Simulation summary

[r2SCAN] CuS (C2/m): mass density = 5.099 g/cm3, average nearest-neighbor distance ⟨d_NN⟩ = 2.251 Å, a = 6.567 Å, unit-cell parameter b = 3.385 Å, c lattice constant = 6.096 Å, mean distance between the sulfur site and the 3 closest atoms = 2.264 Å [lab value: CuS (covellite, P63/mmc): density 4.76 g/cm³ (natural, 0.14% Fe, 0.11% insoluble)]
[r2SCAN] Ge1 Ir1 Mo1 Re1 (#216): mass density = 15.38 g/cm3, average nearest-neighbor distance ⟨d_NN⟩ = 2.677 Å, a = 6.182 Å, mean distance between the rhenium site and the 8 closest atoms = 2.677 Å
[r2SCAN] As2 La8 S3 Sb2 Se1 (#12): mass density = 5.939 g/cm3, average nearest-neighbor distance ⟨d_NN⟩ = 3.043 Å, a = 15.00 Å, unit-cell parameter b = 8.742 Å, c lattice constant = 8.707 Å, ∠(a, c) of the conventional cell = 124.6 degrees
[r2SCAN+rVV10] Hf1 Nb1 Se4 (#164): mass density = 6.874 g/cm3, average nearest-neighbor distance ⟨d_NN⟩ = 2.635 Å, a = 3.632 Å, c lattice constant = 24.83 Å, mean distance between the niobium site and the 6 closest atoms = 2.628 Å
[r2SCAN] Al1 Ni1 Sn1 (#216): mass density = 6.633 g/cm3, average nearest-neighbor distance ⟨d_NN⟩ = 2.552 Å, a = 5.893 Å, mean distance between the tin site and the 4 closest atoms = 2.552 Å
[r2SCAN] ordered PbS₀.₇₅Te₀.₂₅ (#12): mass density = 7.658 g/cm3, average nearest-neighbor distance ⟨d_NN⟩ = 3.021 Å, a = 14.35 Å, unit-cell parameter b = 4.322 Å, c lattice constant = 7.467 Å, ∠(a, c) of the conventional cell = 99.78 degrees
[r2SCAN] Au2 Nb2 Ta1 (#139): mass density = 14.31 g/cm3, average nearest-neighbor distance ⟨d_NN⟩ = 2.840 Å, a = 3.396 Å, c lattice constant = 15.31 Å, mean distance between the tantalum site and the 14 closest atoms = 3.038 Å
[r2SCAN] Ga6O (R-3m): mass density = 5.049 g/cm3, average nearest-neighbor distance ⟨d_NN⟩ = 2.100 Å, a = 7.335 Å, c lattice constant = 18.39 Å, mean first-shell distance at the Ga site = 2.479 Å
[PBEsol] Al2 Cu1 Ti2 (#160): mass density = 4.583 g/cm3, average nearest-neighbor distance ⟨d_NN⟩ = 2.685 Å, a = 2.856 Å, mean distance between the copper site and the 6 closest atoms = 2.634 Å
[PBEsol] Mn3Ga4 (Immm): mass density = 7.740 g/cm3, average nearest-neighbor distance ⟨d_NN⟩ = 2.482 Å, a = 2.705 Å, unit-cell parameter b = 4.040 Å, c lattice constant = 17.42 Å, mean first-shell distance at the Mn site = 2.687 Å
[r2SCAN] As3 In4 S4 Sb1 Si4 (#160): mass density = 4.339 g/cm3, average nearest-neighbor distance ⟨d_NN⟩ = 2.503 Å, a = 8.910 Å, c lattice constant = 17.47 Å, mean distance between the silicon site and the 4 closest atoms = 2.550 Å
[r2SCAN] Al1 Cr4 Mo1 (#216), -0.75% uniaxial strain along [110]: mass density = 7.256 g/cm3, average nearest-neighbor distance ⟨d_NN⟩ = 2.501 Å, shortest bond length from Al to its first coordination sphere = 2.773 Å, maximum distance from Al to its first-shell neighbors = 2.916 Å, mean transverse normal strain = 0.227 %
[PBEsol] Ag4Ga4SeSTe6 (Pm): mass density = 7.334 g/cm3, average nearest-neighbor distance ⟨d_NN⟩ = 2.765 Å, a = 6.850 Å, unit-cell parameter b = 3.960 Å, c lattice constant = 13.44 Å, ∠(a, c) of the conventional cell = 99.89 degrees
[HSE06] As2 Cl1 F1 H8 (#216): mass density = 2.463 g/cm3, average nearest-neighbor distance ⟨d_NN⟩ = 1.605 Å, a = 8.304 Å, mean distance between the arsenic site and the 4 closest atoms = 1.509 Å
[rVV10] Mn2 Te1 (#63) (remark: not the ground state; doubtful): mass density = 6.614 g/cm3, average nearest-neighbor distance ⟨d_NN⟩ = 2.603 Å, a = 3.730 Å, unit-cell parameter b = 17.17 Å, c lattice constant = 3.723 Å, mean distance between the manganese site and the 10 closest atoms = 2.621 Å
[PBEsol] Co4 Ga1 Mg3 (#123): mass density = 6.100 g/cm3, average nearest-neighbor distance ⟨d_NN⟩ = 2.536 Å, a = 2.920 Å, c lattice constant = 12.08 Å, mean first-shell distance at the Co site = 2.656 Å